First-principles data

* amorphous Si–Ba–Al–B–O–N (31.1 at.% Si, 2.2 at.% Ba, 1.9 at.% Al, 1.9 at.% B, 49.1 at.% O and 13.9 at.% N): r2SCAN+rVV10 (remark: a learned potential made the glass) optical relative permittivity ε$_{opt}$ 2.54, static dielectric constant (electronic + ionic) 5.61
* amorphous Ta60Zr32Ba8 oxide: r2SCAN+rVV10 (remark: a learned potential made the glass; this method failed its lab check; its conductivities tend to be low) κ$_{AF}$ at 300 K 0.769 W/mK, thermal diffusivity a (T = 300 K) 0.330 mm²/s
* amorphous Ge18Se70Te12: r2SCAN+rVV10 (remark: a learned potential made the glass) mass density ρ$_{m}$ 4.42 g cm⁻³
* amorphous Si70B15Y15 oxide: r2SCAN+rVV10 (remark: a learned potential made the glass) constant-volume specific heat (harmonic approximation, 100 K) 0.254 J/(g K), constant-volume specific heat (harmonic approximation, 150 K) 0.388 J/(g K), constant-volume specific heat (harmonic approximation, 200 K) 0.499 J/(g K), constant-volume specific heat (harmonic approximation, 250 K) 0.592 J/(g K), constant-volume specific heat (harmonic approximation, 300 K) 0.670 J/(g K), constant-volume specific heat (harmonic approximation, 400 K) 0.789 J/(g K)
* amorphous AlN, Yb on Al's site, mean over sites: HSE06 hybrid DFT (remark: this method failed its lab check in oxides; a learned potential made the glass; the carrier often lies away from the defect) (+/0) level relative to the valence band maximum 0.39 eV, (+/0) level's depth below the conduction band minimum 3.13 eV
* amorphous Si73H27 at 1.958 g/cm³: r2SCAN+rVV10 (remark: a learned potential made the glass) optical relative permittivity ε$_{opt}$ 11.2, static dielectric constant (electronic + ionic) 12.9
* amorphous Hf–Al–Zr–Ti–O (15.7 at.% Hf, 9.1 at.% Al, 7.7 at.% Zr, 2.4 at.% Ti and 65.2 at.% O): r2SCAN+rVV10 (remark: a learned potential made the glass; this method failed its lab check; its conductivities tend to be low) k$_{AF}$ (T = 100 K) 0.411 W/mK, k$_{AF}$ (T = 150 K) 0.594 W/mK, k$_{AF}$ (T = 200 K) 0.737 W/mK, k$_{AF}$ (T = 250 K) 0.843 W/mK, k$_{AF}$ (T = 400 K) 1.02 W/mK, k$_{AF}$ (T = 500 K) 1.07 W/mK
* amorphous ZrO$_{2}$, C dopant on an O site ($\mathrm{C_{O}}$): HSE06 hybrid DFT (remark: this method failed its lab check; a learned potential made the glass) standard deviation of the (+2/-2) charge transition level above the VBM across sites 0.18 eV
* amorphous La–Si–Sr–Y–O–N (18 at.% La, 16.1 at.% Si, 3.1 at.% Sr, 2 at.% Y, 51.7 at.% O and 9.1 at.% N): r2SCAN meta-GGA (remark: a learned potential made the glass) calculated band gap E$_{g}$ including band-tail states 3.478 eV
* amorphous Hf–Y–O (25.5 at.% Hf, 9.4 at.% Y and 65.1 at.% O): r2SCAN+rVV10 (remark: a learned potential made the glass; this method failed its lab check; its conductivities tend to be low) k$_{AF}$ (T = 100 K) 0.424 W/mK, k$_{AF}$ (T = 150 K) 0.582 W/mK, k$_{AF}$ (T = 200 K) 0.698 W/mK, k$_{AF}$ (T = 250 K) 0.781 W/mK, k$_{AF}$ (T = 400 K) 0.912 W/mK, k$_{AF}$ (T = 500 K) 0.952 W/mK
* amorphous Si:H (92 at.% Si and 8 at.% H, 2.391 g/cc): r2SCAN+rVV10 (remark: a learned potential made the glass) constant-volume specific heat (harmonic approximation, 100 K) 0.296 J/(g K), constant-volume specific heat (harmonic approximation, 150 K) 0.458 J/(g K), constant-volume specific heat (harmonic approximation, 200 K) 0.584 J/(g K), constant-volume specific heat (harmonic approximation, 250 K) 0.674 J/(g K), constant-volume specific heat (harmonic approximation, 300 K) 0.737 J/(g K), constant-volume specific heat (harmonic approximation, 400 K) 0.813 J/(g K)
* amorphous GeAsTe (atomic ratio Ge:As:Te = 34:28:38): r2SCAN+rVV10 (remark: a learned potential made the glass; this method failed its lab check; its conductivities tend to be low) κ$_{AF}$ at 300 K 0.156 W/mK, thermal diffusivity a (T = 300 K) 0.117 mm²/s
* amorphous SiO$_{2}$, Ir dopant on a Si site ($\mathrm{Ir_{Si}}$), averaged over sites, Fermi level at the valence band maximum, referenced to fcc Ir and bulk elemental Si: r2SCAN meta-GGA (remark: the same calculation in HSE06 failed its lab check; a learned potential made the glass) formation energy of the defect with charge +1 8.33 eV, formation energy of the defect with charge 0 9.47 eV, formation energy of the defect with charge -1 13.09 eV, formation energy of the defect with charge -2 18.49 eV
* amorphous Hf–Sr–Sc–O–N (24.9 at.% Hf, 8.6 at.% Sr, 5.5 at.% Sc, 50.1 at.% O and 11 at.% N): r2SCAN+rVV10 (remark: a learned potential made the glass; this method failed its lab check; its conductivities tend to be low) κ$_{AF}$ at 300 K 0.720 W/mK, thermal diffusivity a (T = 300 K) 0.315 mm²/s
* amorphous Si–Al–O (20.8 at.% Si, 15.1 at.% Al and 64.2 at.% O): r2SCAN+rVV10 (remark: a learned potential made the glass) constant-volume specific heat (harmonic approximation, 100 K) 0.260 J/(g K), constant-volume specific heat (harmonic approximation, 150 K) 0.418 J/(g K), constant-volume specific heat (harmonic approximation, 200 K) 0.552 J/(g K), constant-volume specific heat (harmonic approximation, 250 K) 0.664 J/(g K), constant-volume specific heat (harmonic approximation, 300 K) 0.757 J/(g K), constant-volume specific heat (harmonic approximation, 400 K) 0.895 J/(g K)
* amorphous Nb–Hf–O (16.5 at.% Nb, 14.1 at.% Hf and 69.4 at.% O): r2SCAN+rVV10 (remark: a learned potential made the glass; this method failed its lab check; its conductivities tend to be low) κ$_{AF}$ at 300 K 0.743 W/mK, thermal diffusivity a (T = 300 K) 0.324 mm²/s
* amorphous Si–Zr–Ba–O (24.1 at.% Si, 5.9 at.% Zr, 4.9 at.% Ba and 65 at.% O): r2SCAN with HSE06's shift (remark: a learned potential made the glass) calculated Tauc gap energy E$_{T}$ 6.002 eV, refractive index at 633 nm 1.637
* amorphous As8Se92: r2SCAN meta-GGA (remark: a learned potential made the glass) total dielectric constant (electronic + ionic) 9.145
* amorphous La–Al–Hf–O–N (29 at.% La, 9.5 at.% Al, 2.9 at.% Hf, 48.6 at.% O and 10 at.% N): r2SCAN+rVV10 (remark: a learned potential made the glass) dens. 5.948 g cm⁻³, Young's modulus 86.895 GPa, cation coordination number (mean) 5.839, mean bond distance 2.351 Å, formation energy -3.204 eV/atom
* amorphous AsPSe (atomic ratio As:P:Se = 16:5:79): r2SCAN with HSE06's shift (remark: a learned potential made the glass; this method failed a lab check: Tauc gap, between like materials) calculated Tauc gap energy E$_{T}$ 1.517 eV
* amorphous Si77La16Ti7 oxynitride with 20% N: a learned potential dens. 3.211 g cm⁻³, number of atoms per unit volume 71.335 atoms/nm³, mean coordination number (CN) of cations 4.506
* amorphous AsSbSe (atomic ratio As:Sb:Se = 14:36:50): r2SCAN+rVV10 (remark: a learned potential made the glass; this method failed its lab check; its conductivities tend to be low) k$_{AF}$ (T = 600 K) 0.166 W/mK
* amorphous Si–Al–O–N (24.2 at.% Si, 16.8 at.% Al, 30.1 at.% O and 28.9 at.% N): r2SCAN+rVV10 (remark: a learned potential made the glass) constant-volume specific heat (harmonic approximation, 500 K) 0.979 J/(g K), constant-volume specific heat (harmonic approximation, 600 K) 1.04 J/(g K)
* amorphous P9Se91: r2SCAN+rVV10 (remark: a learned potential made the glass) mass density ρ$_{m}$ 4.10 g cm⁻³